Calculated properties

We ran hybrid DFT (HSE06) on ordered Na$_{0.25}$Li$_{0.75}$Cl (I$\bar{4}$2m) and found that its atomic volume is 22.6 A^3/atom.

We ran DFT (r2SCAN) on CaSbF$_{7}$ (P4$_{2}$/m) and found that its atomic volume is 21.4 A^3/atom.

When Na$_{2}$Mn$_{2}$S$_{3}$ (P2$_{1}$/m) is calculated with DFT-PBE, the atomic volume is 22.8 A^3/atom.

When lead scandium antimonate (Fm$\bar{3}$m) is calculated with DFT (r2SCAN), the atomic volume is 13.3 A^3/atom.